## a single Ta adatom on Ir(111)
r²SCAN+rVV10 results
d_min(adatom–Ir) at the saddle point of the lowest-energy hopping path: 2.32 Å
adatom z coordinate at the saddle point of the easiest hop, with the clean surface's topmost atom at z = 0: 1.81 Å
Bader charge at the transition state of the lowest-barrier hop: 1.22 e
unsigned Hirshfeld spin moment of the adatom in the transition state for the easiest hop: 0.00 μB

## lone copper adatom on a pseudomorphic Ir monolayer film on Rh(111)
PBEsol results
remark: the added element's arrangement is assumed
d_min(adatom–Ir) at the saddle point of the lowest-energy hopping path: 2.41 Å
adatom z coordinate at the saddle point of the easiest hop, with the clean surface's topmost atom at z = 0: 1.97 Å
Bader charge at the transition state of the lowest-barrier hop: 0.29 e
unsigned Hirshfeld spin moment of the adatom in the transition state for the easiest hop: 0.00 μB

## isolated Ir adatom on 2 ML of pseudomorphic Ir on Ru(0001)
r²SCAN+rVV10 results
remark: the added element's arrangement is assumed
shortest interatomic distance to Ir at the equilibrium adsorption site (lowest in energy): 2.43 Å
perpendicular height over the clean surface's highest atom, in the most favorable site: 1.83 Å
Bader charge at the lowest-energy site: -0.04 e
absolute Hirshfeld spin moment of the adatom at its most stable site: 0.73 μB
energy in the hcp hollow less that in the fcc hollow: -0.112 eV

## a single Mo adatom on Cu(111) with Ir in a quarter of its top layer
r²SCAN+rVV10 results
remark: the adatom is metastable, as it's lower once it enters or rearranges the surface; the added element's arrangement is assumed
shortest interatomic distance to Ir at the equilibrium adsorption site (lowest in energy): 2.31 Å
perpendicular height over the clean surface's highest atom, in the most favorable site: 1.94 Å
Bader charge at the lowest-energy site: 0.56 e
absolute Hirshfeld spin moment of the adatom at its most stable site: 3.12 μB